DFT results

orthorhombic (Pca2_1) Hf0.5Zr0.5O2(001) ferroelectric capacitor with Ti-terminated TiN(111) electrodes at zero bias, 8 cation planes thick, ordered alloy, rock-salt TiN strained to fit the film, abrupt single-domain model, polarization counted from cubic fluorite, with 1/6 O removed for each outermost cation at its top interface, polarized away from the top interface, planes counted from the interface that the polarization points away from by r2SCAN+rVV10 (remark: not checked against measurements; the film became distorted at an interface) => out-of-plane polar cation-anion offset in cation plane 2 0.26 Å, out-of-plane polar cation-anion offset in cation plane 3 0.27 Å, out-of-plane polar cation-anion offset in cation plane 4 0.27 Å, out-of-plane polar cation-anion offset in cation plane 5 0.26 Å, out-of-plane polar cation-anion offset in cation plane 6 0.26 Å, out-of-plane polar cation-anion offset in cation plane 7 0.18 Å